First-principles data

The (11-20) surface of Ru5Pt (P-6m2) (8.1 Å film) was studied in OFR2, where its electronic density of states near the Fermi level (within about 0.2 eV) equals 1.396 states/eV per atom.
Within r²SCAN, the (100) surface of PdCuAsO (P4/nmm) (5.8 Å film) is found to have an electronic density of states near the Fermi level (within about 0.2 eV) of 0.678 states/eV per atom.
ScHf2NiCu2Al3(010) (Amm2, No. 38) (film thickness 22.3 Å) was studied in HSE06, where its electronic density of states near the Fermi level (within about 0.2 eV) equals 0.457 states/eV per atom.
TiSn2(010) (Fddd, No. 70) (film thickness 7.3 Å) was studied in r²SCAN, where its electronic density of states near the Fermi level (within about 0.2 eV) equals 0.648 states/eV per atom.